Calculated properties

According to r2SCAN meta-GGA, a pair made of an O self-interstitial and an O self-interstitial in ordered Hf₀.₅Zr₀.₅O₂ (Pc, #7) (polar orthorhombic phase, alternating Hf and Zr (001) planes, 0 charge state, 3-fold coordinated O site, C1 symmetry) (remark: the structure may be metastable in r2SCAN) has a smallest bond length r(O–O) in the defect center of 1.453 Å, an O–O distance, 2nd shortest at the defect of 1.456 Å and a total spin magnetic moment of 0 μB.